First-principles data

Calculations on Zr4TiNi (P4/mcc) with r2SCAN yield a ⟨q_Bader⟩(Zr) of 0.61 e, a ⟨q_Bader⟩(Ti) of -0.66 e and a ⟨q_Bader⟩(Ni) of -1.78 e.